GGA-PBEsol gives ordered Mg0.5Zn0.5O (space group C2/m) a minimum nearest-neighbour distance for Zn of 2.123 Å.